reaction Rh(MeCp)(chd)* → Rh(cyclo[CH2CHCHCHCHCH])(MeCp)* + H* on Rh(211) precovered with 7.3 CO per nm², 1.78 nm² cell, chd: 1,3-cyclohexadiene
functional: harmonic transition-state theory on rev-vdW-DF2
remark: this method missed its lab check on clean surfaces' barriers; the barrier may be too low, as DFT didn't follow the whole path; may be too fast, as any rise to the separated fragments isn't counted
log10 of the rate constant of the forward reaction in s⁻¹ at 200 °C: 8.1
log10 of the rate constant of the forward reaction in s⁻¹ at 300 °C: 9.1
log10 of the rate constant of the forward reaction in s⁻¹ at 400 °C: 9.9
log10 of the probability of reaction per impinging gas molecule at 300 °C, provided the layer does not block it: 0.0

CH<sub>4</sub>(ads) → CH<sub>3</sub>(ads) + H(ads) over CH<sub>3</sub>-precovered (7.7 per nm²) Al/Co-terminated CoAl(110), supercell area of 0.91 nm²
functional: rev-vdW-DF2
remark: not checked against measurements; the program warned about an electronic state
ΔE<sub>r</sub> (each adsorbed species calculated separately): 0.85 eV

β-Si3N4(0001) with 6.0 OH and 6.0 NH per nm², after replacing 4.0 OH per nm² by Br, 1.50 nm² cell
functional: HSE06//r2SCAN+rVV10
remark: the starting surface has a lower form
VBM of the upper half of the slab vs. vacuum: -7.06 eV
conduction band edge of the slab's upper half on the absolute (vacuum) scale: -1.22 eV

monoclinic O<sub>2</sub>Zr [No. 14], Pd dopant on a Zr site (PdZr), total spin moment of 0 μB in the 0 charge state and 1 μB in the -1 charge state
functional: HSE
remark: such values missed their lab check
free-to-bound emission linewidth at 0 K (electron capture in charge state 0): 0.62 eV

hydroxylated α-Al2O3(0001), with 15.3 bridging OH per nm², ordered monolayer of the aminosilane C10H12F5NSi (O-H* + R-SiMe2(NMe2) → O-SiMe2R* + HNMe2, R = pentafluorophenyl), 3.41 molecules per nm², 2 per cell
functional: optB88-vdW on rev-vdW-DF2 geometries
remark: not checked against measurements; includes a rearrangement of the surface
energy of reaction per attached molecule starting from the unfunctionalised substrate and the gas (negative if downhill): 0.82 eV

V_Ga near the Si<sub>3</sub>N<sub>4</sub>/Al<sub>0.25</sub>Ga<sub>0.75</sub>N interface on the polar faces of Al<sub>0.25</sub>Ga<sub>0.75</sub>N, distance into Al<sub>0.25</sub>Ga<sub>0.75</sub>N from interface 1 of 5.8 Å, interface 1 being the metal-polar (0001) face of Al<sub>0.25</sub>Ga<sub>0.75</sub>N against Si<sub>3</sub>N<sub>4</sub>, neighbours 4 N
functional: HISS
remark: one site in one model; shallow levels aren't counted; the defect moves or rebonds away from this site; a broken-symmetry spin state
equilibrium trap charge state with the Fermi level at E<sub>v</sub> of Al<sub>0.25</sub>Ga<sub>0.75</sub>N: 4 e
stable charge q at the Al<sub>0.25</sub>Ga<sub>0.75</sub>N conduction-band edge Fermi level position: -3 e

monoclinic HfO<sub>2</sub>(-111) hydroxylated to 2.3 bridged and 2.3 terminal OH groups/nm², surface O atom (bonded to H and Hf, and to Al of the adsorbate; 0.1 Å above the adsorbate-free surface's top heavy atom) beside the adsorbed product of the step O-H* + AlMe3 → O-AlMe2* + CH4, surface coverage 0.76 nm⁻²
functional: r2SCAN+rVV10
remark: the product may have lower forms
O–H bond length: 0.96 Å
O–Hf bond length: 2.17 Å
substrate–adsorbate bond distance d(O–Al): 1.85 Å

Si-terminated ZrSi<sub>2</sub>(021) with one Si atom in the surface plane replaced by Ga, axes labelled so that c < a < b
functional: rev-vdW-DF2
remark: this method missed its lab check on pure metals
substitutional incorporation energy (Ga source: gaseous GaH<sub>3</sub> minus 3/2 H<sub>2</sub>, Si sink: crystalline Si): -1.39 eV
segregation energy ΔE<sub>seg</sub> referenced to a like site 5.6 Å beneath the surface (negative values favour this site): -0.16 eV

bare Cu(110), ordered monolayer of the amine C8H19N (R-NH2 → RNH2*, R = octyl), 5.58 molecules per nm², 1 per cell
functional: r2SCAN+rVV10 on rev-vdW-DF2 geometries
remark: this kind of calculation missed its lab check; such changes were mostly too negative; a thicker slab binds a little more weakly
ΔΦ: -2.74 eV

Si at the symmetric Σ5 (310)[001] tilt GB in W (bcc), solute in interstitial positions, 3.15 per nm² of boundary area
functional: r²SCAN
remark: the solute changed the boundary's structure
minimum Si-W distance: 2.45 Å
q<sub>Bader</sub>(Si solute): -0.78 e
solute-induced expansion normal to the boundary (relative to the clean boundary): 0.28 Å

hydroxylated MgO(111), with 13.1 bridging OH per nm², reaction O-H* + ZnEt2 → O-ZnEt* + C2H6 (first ligand exchange), 0.91 nm² cell
functional: r2SCAN+rVV10
highest occupied level of the slab relative to the vacuum level before the reaction: -3.82 eV
slab LUMO energy relative to vacuum before the reaction step: -0.60 eV
change in outward dipole moment per cell from the initial surface to the transition state: -0.85 e Å

neutral Mo–O bond hydrolysis in MoO<sub>2</sub>(OH)–OMoO<sub>2</sub>OH (MoO<sub>3</sub> cluster model) in water, neat H₂O, hydrolytic route, 6 added explicit H₂O
functional: r2SCAN-D4/SMD//B3LYP-D4
remark: this method missed its lab check; the change with temperature is unreliable; the metal has fewer neighbors than in many solids, so may react far more easily than its film; the metal may hold too few waters; ωB97M-V's barriers on metals are below measured ones; forms with a further bridge, which can be much lower, were left out
log10 of the Eyring rate constant per bond (s⁻¹) in pure water at 80 °C: 5.1
log10 of the Eyring rate constant per bond (s⁻¹) in pure water at 160 °C: 6.4

otherwise clean Si<sub>0.5</sub>Ge<sub>0.5</sub>(001) 2×1 surface, reaction Cl* + H* → HCl(g) (recombinative desorption) at the two atoms of one dimer (Si-Cl and Si-H), 2.46 nm² supercell
functional: transition-state theory on HSE06-D3(BJ)//r2SCAN+rVV10
remark: r2SCAN+rVV10 missed its lab check on barriers; a lower path may exist; one random arrangement of the alloy; the saddle may be that of another motion
log₁₀ of the first-order rate constant for barrier crossing at 400 °C, in s⁻¹: -5.8
log₁₀ of the first-order rate constant for barrier crossing at 600 °C, in s⁻¹: -1.0
log₁₀ of the first-order rate constant for barrier crossing at 800 °C, in s⁻¹: 2.0
log₁₀ of the first-order rate constant for barrier crossing at 1000 °C, in s⁻¹: 4.1

InAlP<sub>2</sub> (P-4m2) with 3.12% of the P sites occupied by Te (6.8×10²⁰ cm⁻³), ordered alloy, periodic dopants in charge state q = 0, undoped lattice parameters from r2SCAN, w/o SOC
functional: r²SCAN
remark: the same calculation in HSE06 missed its lab check; the sampled k-points may miss some valleys
optical effective mass m*<sub>opt</sub> of the dopant-free host with as many extra electrons and a uniform neutralizing background: 0.427 m_0
unscreened Drude plasma energy with the dopants replaced by jellium at the same free-electron density: 1.48 eV

amorphous GaZnO_x (Ga/Zn = 1/1), O atom (bonded to 1 Ga and 3 Zn; 2.92 Å from the defect) at an O vacancy with one H 2.2 Å away (charge -1; as H on metal; the missing O was bonded to 1 Ga and 3 Zn; the metals nearest to the vacant site are Ga at 1.5 Å, Zn at 1.7 Å, Zn at 1.8 Å, Zn at 2.0 Å and Ga at 3.3 Å)
functional: LAK on r2SCAN geometries
remark: such values missed their lab check; a learned potential made the glass; metals trap two of the electrons
¹⁷O quadrupolar coupling constant C_Q: 2.15 MHz

precursor complex for the gas-phase Pt(CH<sub>3</sub>)<sub>2</sub>(CO)<sub>2</sub> + SiCl<sub>2</sub> → Pt(SiCl<sub>2</sub>CH<sub>3</sub>)(CH<sub>3</sub>)(CO)<sub>2</sub> insertion, multiplicity = 1
functional: ωB97M-V//ωB97X-D3(BJ)
remark: not checked against measurements
relative enthalpy ΔH at 298 K (isolated reactants taken as zero): -43.0 kJ/mol

wurtzite ZnO(0001) sandwiched between short-circuited Zr(0001) electrodes, t = 8 cation planes, hcp Zr with in-plane lattice set to the film's, uniformly polarized
functional: r2SCAN+rVV10
remark: not checked against measurements; an interface reacted
out-of-plane lattice strain in the center of the film relative to bulk under the same in-plane strain: -0.1 %

bixbyite Y<sub>2</sub>O<sub>3</sub>(111) fluorinated to 9.3 F nm⁻², etch step *YF3 + *O + HF(g) + HF(g) → *YF3-F + *O-H + HF(g) (HF splitting its H-F bond over YF3 and O, with a second HF as the proton's relay), cell area 1.94 nm²
functional: r2SCAN+rVV10
remark: the surface has many forms, and lower ones may exist
ΔE<sub>ZPE</sub>, adsorbed reactant to TS: -0.01 eV
zero-point energy correction to the TS energy with respect to the isolated reactants: 0.16 eV
ZPVE correction to ΔE<sub>coads</sub> of the two molecules in the pre-reaction state: 0.17 eV
zero-point energy correction to the reaction energy from separated reactants to separated products: 0.09 eV

cubic CdMg<sub>3</sub>Te<sub>4</sub> [No. 215], Rh dopant on a Mg site (RhMg), atomically ordered alloy
functional: r2SCAN+rVV10
Q<sub>Bader</sub>(Rh), q = +2: 0.02 e
Q<sub>Bader</sub>(Rh), q = 0: 0.15 e
Q<sub>Bader</sub>(Rh), q = -1: 0.01 e

adsorbate-free anatase TiO<sub>2</sub>(101), ordered monolayer of the sulfonic acid C4H10O3S (R-SO3H → RSO3* + H*, R = butyl, H* on a surface anion), 2.58 molecules per square nanometre, with 1 in the computational cell
functional: rev-vdW-DF2
remark: this kind of calculation missed its lab check; such changes were mostly too negative
coating-induced vacuum level shift without band bending: -1.11 eV

amorphous GeS2, reaction Ge-S + HBr → Ge-Br + H-S of one molecule with one Ge-S bond, mean over 3 typical bonds
functional: r2SCAN+rVV10
remark: barely checked against measurements; a learned potential made the glass; probably about 0.2 eV too low, to judge by coupled cluster on molecules
transition-state energy relative to the gas-phase molecule and pristine glass: 0.83 eV
E<sub>TS</sub> − E(lowest state of the molecule beside the bond): 0.92 eV

initially bare Ir(100), after adsorbing 3.4 Br per nm², 1.18 nm² cell
functional: r2SCAN+rVV10
remark: this method missed its lab check on level shifts
surface work function: 5.08 eV
modification-induced work function change, ΔΦ: -0.65 eV

an extra Ir atom in amorphous Si4O5N2, Fermi level at mid-gap
functional: HSE06 on r2SCAN geometries
remark: not checked against measurements; a learned potential made the glass
lowest-energy charge state: 0.00 e

tetragonal rutile O<sub>2</sub>Sn, W dopant on a Sn site (WSn), charge +1, spin 1/2, about D2h symmetry, nucleus: Sn with 6 O at 2.05 to 2.10 Å, 3.22 Å from the atom with the most spin, mean of 2 alike
functional: r2SCAN on HSE06 geometries
remark: sensitive to the k-mesh
spin-up minus spin-down electron count in the atom's Voronoi cell: 0.027 electrons